First-principles data

Within HISS, the fluorine-hydrogen pair (F_O–H_i) in low quartz (SiO2) (M_tot = 1 μ_B at q = +1, M_tot = 0 μ_B at q = 0) (remark: one charge is never the lowest (negative U); such values missed their lab check) is found to have a relaxation energy in charge state 0, from the equilibrium geometry of charge state +1 of 4.47 eV. A Ga atom (bonded to 4 O; 2.71 Å from the defect) at interstitial H (charge -1; as a hydroxyl; nearest metals Ga at 2.4 Å, Zn at 2.7 Å, Ga at 2.7 Å, Ga at 3.0 Å and Zn at 3.1 Å) in a-GaZnO (Ga:Zn = 2:1) was studied in r²SCAN (remark: not checked against measurements; a learned potential made the glass; metals trap two of the electrons; without the cell's charged background, about 0.2 eV higher per unit of positive charge; with the core hole its sign may differ), where its ΔE_B(Ga 1s, initial state) with respect to the pristine-film Ga average equals 0.27 eV and its initial-state gallium 1s core-electron binding energy minus that of the same atom without the defect equals 0.20 eV. Within rev-vdW-DF2, the AlH(CH3) adsorbate on the IrAl(110) slab with mixed Al–Ir termination and a pre-existing Cl adlayer of 7.8 atoms/nm² (supercell area of 1.02 nm²) (remark: the layer rearranges into a higher form than its reference, and a lower one may exist) is found to have a Bader net charge Q_ads of 1.22 e, a ΔWF on adsorption of -0.11 eV and a highest adsorbate normal-mode frequency (harmonic approximation) of 3036 cm⁻¹. Within HSE06 on r²SCAN geometries, an In atom (bonded to 6 O at 2.08 to 2.61 Å) in non-crystalline In–Ga–Zn oxide with [In]:[Ga]:[Zn] = 4:1:1 (non-defective cell, melt-quench realization 7) (remark: such values missed their lab check, which had only other elements; a learned potential made the glass) is found to have an indium-115 quadrupolar coupling C_Q of 278 MHz.